According to r2SCAN+D3, amorphous Ge15Se68.8Te16.1 (remark: a learned potential made the glass) has a calculated gap without tail states of 1.47 eV.
According to r2SCAN+D3, As₂₄Ge₂₄Se₄₁.₆S₁₀.₄ glass (remark: a learned potential made the glass) has a calculated gap without tail states of 1.64 eV.
According to HSE06 hybrid DFT, Ge₃₂S₄₅.₆Te₂₂.₄ glass (remark: a learned potential made the glass) has a calculated gap without tail states of 1.98 eV.
At the HSE06 hybrid DFT level, As₃₉Sb₂₀Se₂₄.₆Te₁₆.₄ glass (remark: a learned potential made the glass) shows a calculated gap without tail states of 1.60 eV.
At the HSE06 hybrid DFT level, Ga₁₃Si₇Te₅₉.₂Se₂₀.₈ glass (remark: a learned potential made the glass) shows a calculated gap without tail states of 1.37 eV.
At the r2SCAN+D3 level, amorphous As44Te36.4Se19.6 (remark: a learned potential made the glass) shows a calculated gap without tail states of 1.17 eV.
At the HSE06 hybrid DFT level, As₂₆Se₅₅.₅S₁₈.₅ glass (remark: a learned potential made the glass) shows a calculated gap without tail states of 2.25 eV.
At the HSE06 hybrid DFT level, amorphous Ge30Ga9Si7Se54 (remark: a learned potential made the glass) shows a calculated gap without tail states of 2.06 eV.
At the HSE06 hybrid DFT level, As₉Si₆S₈₅ glass (remark: a learned potential made the glass) shows a calculated gap without tail states of 3.18 eV.
At the HSE06 hybrid DFT level, amorphous As27Ge18Te28.6Se26.4 (remark: a learned potential made the glass) shows a calculated gap without tail states of 1.68 eV.
According to r2SCAN+D3, Ge₂₃S₄₉.₃Se₂₇.₇ glass (remark: a learned potential made the glass) has a calculated gap without tail states of 2.14 eV.
At the r2SCAN+D3 level, Ge₃₆As₁₉S₃₈.₇Te₆.₃ glass (remark: a learned potential made the glass) shows a calculated gap without tail states of 1.48 eV.